Computed values

Crystal, Symmetry, Case, Method, Fe magnetic moment at the saddle point [Bohr magnetons]
Ni2Si, Pnma, "Fe migration by the vacancy mechanism, on Ni's site, paired with a vacancy of Ni, axes b < a < c", optB86b-vdW on r2SCAN geometries, 0.96
ScAl intermetallic, "Pm-3m, #221", "vacancy-mediated migration of iron, Al-site substitutional–vacancy pair, vacancy also on the Al site", PBEsol on r2SCAN geometries, 0.82